With transition-state theory on rev-vdW-DF2//r²SCAN+rVV10, we obtain for the reaction LaCp3 → La(C5H5)2* + C5H5* (LaCp3 = tris(cyclopentadienyl)lanthanum) on a-HfO2 slab with 6.7 surface OH per nm² (in-plane cell area 1.19 nm², pressure of the gas 10 Pa) (remark: this method missed its lab check on sticking probabilities; one patch of a glass that a learned potential made; with estimated vibrations) a log10 of the rate constant of the reaction from the adsorbed state in s⁻¹ (250 °C) of 5.6.
With transition-state theory on rev-vdW-DF2//r²SCAN+rVV10, we obtain for the reaction [C6H6N]* + Al(iBu)3 → iBu* + [C6H6N]Al(iBu)2* (Al(iBu)3 = triisobutylaluminium) at a full inhibitor layer of aniline (bound by aniline → C6H6N* + ½ H2; 1.9 per nm²) on pristine Ru(0001) (in-plane cell area 1.57 nm², pressure of the gas 10 Pa) (remark: not checked against measurements; a higher saddle may lie on the way; an unconfirmed saddle; with estimated vibrations) a log10 of the rate constant of the reaction from the adsorbed state in s⁻¹ (250 °C) of 6.9.